Computed values

[r2SCAN meta-GGA] Cl substituting for Cu at the metastable form of the coincidence interface of Al-terminated θ-CuAl2(001) with N-terminated WC-type TaN(0001), solute on the most compressed Cu site, one per 1.08 nm², 3:15 cell match, 15° rotation, TaN strain 0.1% and -3.7% (remark: not checked against measurements; an idealized interface, with no sites tried inside the TaN; the clean interface may be only metastable; a lower structure may exist; the solute relaxes over 1 Å off that site): segregation energy from its most stable form, off the lattice sites beside an empty Cu site, in bulk CuAl2 (negative if bound) = -0.92 eV
[r2SCAN meta-GGA] Cl substituting for Cu at the coincidence interface of Al-terminated θ-CuAl2(001) with O-terminated α-quartz SiO2(0001), substituting for Cu 0.8 Å from the interface plane, one solute atom per 1.08 nm², matched at 3:5 surface cells, rotated by 15°, SiO2 strained by 3.5% and -0.4% (remark: not checked against measurements; an idealized interface, with no sites tried inside the SiO2; the partner has distorted; a lower structure may exist; the solute relaxes over 1 Å off that site): segregation energy from its most stable form, off the lattice sites beside an empty Cu site, in bulk CuAl2 (negative if bound) = -2.82 eV